When Sr2Ir in Fm-3m is calculated with HSE06 hybrid DFT, the volume per atom is 31.7 Å³ per atom. We ran r2SCAN meta-GGA on Cd3HgTe4 in R3m (at 1 GPa) (remark: without LO-TO splitting) and found that its highest optical phonon frequency at Γ is 159 1/cm.